ωB97M-V/SMD//B3LYP-D4 run on transition state of the first step in aqueous-phase Sc-O cleavage of the Sc₂O₃ model compound Sc(OH)F(H₂O)-OSc(OH)₂(H₂O) by F⁻, 3 further explicit waters, etchant at 1 mol/L, a path on which the metal first binds the new group; at this point: Sc-F forms finished: Sc-O Wiberg bond order (bond to the leaving group) = 0.40, intrinsic atomic orbital charge on the central Sc = 1.38 e, intrinsic atomic orbital charge on the leaving O = -0.87 e, Sc-F Wiberg bond order (forming bond) = 0.15
ωB97M-V/SMD//B3LYP-D4 run on second transition state in the aqueous cleavage of the Sc-O bond of Sc(OH)2(H2O)-OSc(OH)2(H2O) (a cluster model of Sc2O3) by H2O2 (keeping its O-O bond), 3 further explicit waters, etchant at 1 mol/L, a path on which the metal first binds the new group; at this point: H transfer finished: Sc-O Wiberg bond order (bond to the leaving group) = 0.41, intrinsic atomic orbital charge on the central Sc = 1.34 e, intrinsic atomic orbital charge on the leaving O = -0.85 e
ωB97M-V/SMD//B3LYP-D4 run on transition state 2 of the aqueous-phase ScF₂(H₂O)-OSc(OH)₂(H₂O) + HF reaction (Sc–O scission, cluster model of Sc₂O₃), 3 further explicit waters, etchant at 1 mol/L, a path on which the metal first binds the new group; at this point: Sc-O breaks finished: Sc-O Wiberg bond order (bond to the leaving group) = 0.07, intrinsic atomic orbital charge on the central Sc = 1.51 e, intrinsic atomic orbital charge on the leaving O = -0.87 e
ωB97M-V/SMD//B3LYP-D4 run on TS1 structure for attack of HF on Sc(OH)₂(H₂O)-OSc(OH)₂(H₂O) (a molecular model of Sc₂O₃) leading to Sc–O cleavage in water, 3 further explicit waters, etchant at 1 mol/L, a path on which the metal first binds the new group; at this point: Sc-F forms finished: Sc-O Wiberg bond order (bond to the leaving group) = 0.46, intrinsic atomic orbital charge on the central Sc = 1.38 e, intrinsic atomic orbital charge on the leaving O = -0.84 e, Sc-F Wiberg bond order (forming bond) = 0.07
ωB97M-V/SMD//B3LYP-D4 run on TS1 structure for attack of HF on ScF₂(H₂O)-OSc(OH)₂(H₂O) (a molecular model of Sc₂O₃) leading to Sc–O cleavage in water, 3 further explicit waters, etchant at 1 mol/L, a path on which the metal first binds the new group; at this point: Sc-F forms finished: Sc-O Wiberg bond order (bond to the leaving group) = 0.49, intrinsic atomic orbital charge on the central Sc = 1.50 e, intrinsic atomic orbital charge on the leaving O = -0.84 e, Sc-F Wiberg bond order (forming bond) = 0.08
ωB97M-V/SMD//B3LYP-D4 run on 1st TS for Sc-O cleavage with HF₂⁻(aq) as the etching species and the Sc(OH)F(H₂O)-OSc(OH)₂(H₂O) cluster standing in for Sc₂O₃, 3 further explicit waters, etchant at 1 mol/L, a path on which the metal first binds the new group; at this point: Sc-F forms finished: Sc-O Wiberg bond order (bond to the leaving group) = 0.47, intrinsic atomic orbital charge on the central Sc = 1.42 e, intrinsic atomic orbital charge on the leaving O = -0.85 e, Sc-F Wiberg bond order (forming bond) = 0.07
ωB97M-V/SMD//B3LYP-D4 run on intermediate (INT) along the aqueous-phase pathway for Sc–O bond breaking by F⁻ in the Sc(OH)F(H₂O)-OSc(OH)₂(H₂O) cluster model of Sc₂O₃, 3 further explicit waters, etchant at 1 mol/L, a path on which the metal first binds the new group; at this point: with the bond whole and a new group other than water on the metal finished: Sc-O Wiberg bond order (bond to the leaving group) = 0.39, intrinsic atomic orbital charge on the central Sc = 1.39 e, intrinsic atomic orbital charge on the leaving O = -0.87 e